DFT results

crystal & case & method & remark & mean static electronic polarizability [Å³] \\
\hline
gaseous TaO2(OH) & name: hydroxodioxotantalum & ωB97M-V without VV10//ωB97X-D3(BJ) & not checked against measurements & 6.85 \\
gaseous BH3(NCMe) & name: (acetonitrile)trihydridoboron & ωB97M-V without VV10//ωB97X-D3(BJ) & not checked against measurements & 7.85 \\
gaseous SnMe3(Me-amd) & name: (N,N'-dimethylacetamidinato)trimethyltin & ωB97M-V without VV10//ωB97X-D3(BJ) & not checked against measurements & 21.5 \\
gaseous BMe(OH)2 & name: dihydroxy(methyl)borane & ωB97M-V without VV10//ωB97X-D3(BJ) & not checked against measurements & 5.44 \\
gaseous IrS3 & name: iridium trisulfide & ωB97M-V without VV10//ωB97X-D3(BJ) & not checked against measurements; spin-contaminated & 16.2 \\
gaseous GaCl3(NMe3) & name: trichloro(trimethylamine)gallium & ωB97M-V without VV10//ωB97X-D3(BJ) & not checked against measurements & 16.9 \\
gaseous VOBr2 & name: dibromooxovanadium & ωB97M-V without VV10//ωB97X-D3(BJ) & not checked against measurements & 11.8 \\
gaseous W(OH)2 & name: dihydroxotungsten & ωB97M-V without VV10//ωB97X-D3(BJ) & not checked against measurements; a ground state's spin is unsure & 9.40 \\